First-principles data

Calculations on Ti3TaIn2 (#123) (at 5 GPa) with LDA (VWN) yield a density of states within about 0.2 eV of the Fermi level of 0.712 states/eV per atom.

Calculations on CaNi2AgZn2 (#164) with r2SCAN yield a density of states within about 0.2 eV of the Fermi level of 0.481 states/eV per atom.

Calculations on W3MoC4 (Amm2) with BEEF-vdW yield a density of states within about 0.2 eV of the Fermi level of 0.167 states/eV per atom.

With HSE06, we obtain for VWAgPt (#47) a density of states within about 0.2 eV of the Fermi level of 0.731 states/eV per atom, a mean Fermi velocity of 4.076 10⁵ m/s, a shear modulus (Hill average) of 83.10 GPa, a Young's modulus (Hill average) of 223.2 GPa, a Poisson's ratio (Hill average) of 0.343 and a longitudinal speed of sound in a polycrystal of 4.829 km/s.